Calculated properties

[LAK] Rh3IrAl4 in P4/mmm: ΔH_f = -1.1 eV atom⁻¹
[PET-OMat-S (machine-learned potential)] MgCdHg3Te5 in R3m: ΔH_f = -0.4 eV atom⁻¹